When Ni2Ag2Zn (I4/mmm, #139) is calculated with r2SCAN, the mass density is 9.764 g cm⁻³, the mean nearest-neighbor separation is 2.540 angstrom, the lattice parameter a is 2.812 angstrom, the c-axis lattice parameter is 17.14 angstrom and the avg. NN distance at the Ni site (13 neighbors) is 2.662 angstrom.

We ran LDA on TlInZnSiTe4 (I222) (remark: doubtful: the gap is so narrow that the bands may be crossed or inverted) and found that its theoretical smallest valence-to-conduction band gap at the same k-point is 0.081 eV.

We ran PBEsol+DMFT on ZrRh2Cu (Fm-3m, #225) (on the lattice of NbRh2Cu) and found that its largest long-lived d-shell local moment in the paramagnetic state is 0.043 Bohr magnetons, its largest equal-time local magnetic moment of any d shell is 1.172 Bohr magnetons and its m*/m_band is 1.067.

When BaLaZn2Si2 (P-3m1, #164) is calculated with LAK, the electronic density of states near the Fermi level (within about 0.2 eV) is 0.534 states/eV per atom.

We ran r2SCAN on GaAlP2 (R3m, #160) (+1.5% biaxial strain in the (0001) plane) and found that its elastic strain energy is 5.543 meV/atom and its average in-plane stress (tensile positive) is 2.950 GPa.

We ran PET-MAD-S 1.6 (machine-learned potential) on MgZr3 (I4/mmm) (+1.5% biaxial strain in the (001) plane, other dimensions held) and found that its elastic strain energy is 5.355 meV/atom and its average in-plane stress (tensile positive) is 2.466 GPa.

When Ba2SrTeO6 (R-3, #148) is calculated with PBEsol, the lowest q = 0 optical phonon frequency ν_opt (minus sign if imaginary) is 37.64 cm⁻¹.

We ran rVV10 on HfSnS2Te2 (P3m1, #156) and found that its theoretical energy gap is 0.00 eV.

We ran HSE06 on SrCu2Sn2 (C2/m, #12) (-1% uniaxial strain along [001]) and found that its lowest q = 0 optical phonon frequency ν_opt (minus sign if imaginary) is 88.55 cm⁻¹.

We ran HSE06 on ZrCu2Zn (Fm-3m, #225) and found that its theoretical energy gap is 0.00 eV.

When Sr2Ru4SiGe3 (Amm2, #38) is calculated with r2SCAN, the mass density is 7.201 g cm⁻³, the mean nearest-neighbor separation is 2.570 angstrom, the lattice parameter a is 6.080 angstrom, the lattice parameter b is 6.077 angstrom, the c-axis lattice parameter is 10.30 angstrom and the average nearest-neighbor distance around Ge (CN = 4) is 2.434 angstrom.

When MoAl (Fd-3m, #227) is calculated with AM05, the electronic density of states near the Fermi level (within about 0.2 eV) is 0.275 states/eV per atom.

We ran SOGGA on NaCuZnSnSe4 (I-4) and found that its lowest q = 0 optical phonon frequency ν_opt (minus sign if imaginary) is 41.65 cm⁻¹.

We ran r2SCAN+rVV10 on hexagonal GST147 (P-3m1, #164) (+1.6% uniaxial strain along [1-100]) and found that its lattice parameter a is 4.317 angstrom, its c-axis lattice parameter is 23.90 angstrom, its mass density is 6.313 g cm⁻³, its mean nearest-neighbor separation is 3.008 angstrom, its smallest first-neighbour distance of antimony is 2.995 angstrom and its longest Sb–X distance (X = first-shell neighbor) is 3.182 angstrom. As measured, unstrained GeSb4Te7 (hexagonal, P-3m1) has a = 4.21, c = 23.65 Å. As measured, unstrained GeSb4Te7 (trigonal, P-3m1) has a density of 6.503 g/cm³ (calculated from lattice parameters).

When V3Fe (Pm-3n) is calculated with TM, the electronic density of states near the Fermi level (within about 0.2 eV) is 0.803 states/eV per atom.

We ran r2SCAN on Tl2Sn2S3 (C2/m, #12) and found that its mean atomic volume is 27.5 Å3/atom.

We ran HSE06 on Y2ZrN3 (I4/mmm, #139) and found that its theoretical energy gap is 0.00 eV.

We ran HLE16 on InGaV2O8 (C2/m) and found that its theoretical smallest valence-to-conduction band gap at the same k-point is 3.072 eV.

When FrCs3Cl4 (Cmmm, #65) is calculated with HSEsol, the compression modulus is 15 GPa.

We ran r2SCAN on Zn2Ge2P3Bi (C2, #5) and found that its orientationally averaged effective hole mass (harmonic average) is 0.206 m0.

We ran HSE06 on TiWP2 (P-3m1, #164) and found that its mean atomic volume is 14.4 Å3/atom.

We ran PBEsol on Ta3NbCo4Si4 (P-43m, #215) and found that its compression modulus is 217 GPa.

We ran PBEsol on Y6WO12 (R-3, #148) (+1.5% biaxial strain in the (11-20) plane) and found that its lowest q = 0 optical phonon frequency ν_opt (minus sign if imaginary) is 104.1 cm⁻¹, its average high-frequency dielectric constant is 4.591 and its polarization-averaged long-wavelength refractive index is 2.143.

We ran HSEsol on YPt3P (P4mm) (-3% biaxial strain in the (001) plane, other dimensions held) and found that its lowest q = 0 optical phonon frequency ν_opt (minus sign if imaginary) is 94.02 cm⁻¹.

We ran r2SCAN+D3(BJ) on AgAlCOCl4 (P-1, #2) and found that its mean atomic volume is 24.0 Å3/atom.

When Zn6SSe5 (P3m1, #156) is calculated with HSE06, the theoretical energy gap is 2.50 eV.

We ran PBEsol on Ca4Ag3AuSb4 (Imm2, #44) and found that its theoretical energy gap is 0.00 eV.

We ran r2SCAN on SrThBr6 (R-3) (remark: without LO-TO splitting) and found that its ω_max(Γ) is 187 cm⁻¹.

We ran r2SCAN on KNiF2Cl2 (P4/mmm, #123) (on the lattice of KTiF2Cl2) and found that its electronic density of states near the Fermi level (within about 0.2 eV) is 0.238 states/eV per atom.

When delafossite AgAlO2 (R-3m) is calculated with SevenNet-l3i5+D3(BJ) (machine-learned potential), the formation enthalpy is -2.01 eV/atom.

We ran MS2 on Ti3Al5 (Cmmm, #65) and found that its formation enthalpy is -0.40 eV/atom.

We ran PBEsol on FeCu4S4 (I-42m, #121) (at 4.5 GPa) and found that its magnetic moment per atom is 0.44 μB/atom.